At the DFT (PBE) level, a Sn dopant on a Nb site (Sn_Nb) (site 1 of 3) in Nb3RuN4 (No. 156) (biaxial ε_∥ = -0.75% on (0001), 8.33% Sn) shows a density of states within about 0.4 eV of the Fermi energy of 0.413 states/eV per atom.
According to HSE06@PBE, Mg3SSe2 (No. 119) has a computed maximum gap around the Fermi energy of 3.737 eV and a computed HOMO-LUMO gap of 3.737 eV.
According to EAM (force field), WMo2 (No. 164) has a V/N of 15.8 Å³ per atom.
According to MACE-MPA-0 (machine-learned potential), Pt3Se4Te2 (No. 12) has a Voigt–Reuss–Hill shear modulus of 17.42 GPa and a Young's modulus (Voigt–Reuss–Hill average) of 46.56 GPa.
At the HSE06 hybrid DFT level, ordered Ge0.4Si0.6(001) (No. 12) (H-terminated 10.6 Å slab) shows an E_vac − E_VBM of 5.29 eV.
At the PBE+D3(BJ) level, ZrSnS2Se2 (No. 10) shows an a of 5.896 Å, a lattice constant b of 3.697 Å, a unit cell dimension c of 6.481 Å, a ρ_calc of 5.080 g/cc, a nearest-neighbor distance averaged over all atoms of 2.619 Å and a conventional-cell β of 91.85 degrees.
According to DFT (PBEsol), cubic ScN(110) (t_film = 9.6 Å) has an E_vac − E_VBM of 3.45 eV.
According to DFT (PBEsol), WCo(11-20) (No. 187) (t_film = 6.7 Å) has a surface energy of 3.12 J m-2.